Formula  Symmetry  Functional  Result
LuBi2InS6  Pmn21, orthorhombic  HSE06  calculated minimum vertical gap between the valence and conduction bands 2.28 eV; calculated band gap with SOC 1.84 eV
NaCu2Ta4O12  Immm, orthorhombic  HSE06  calculated minimum vertical gap between the valence and conduction bands 0.94 eV; crystallographic density D_x 8.08 g cm⁻³; signed distance to the hull of all other phases (positive above) 52 meV per atom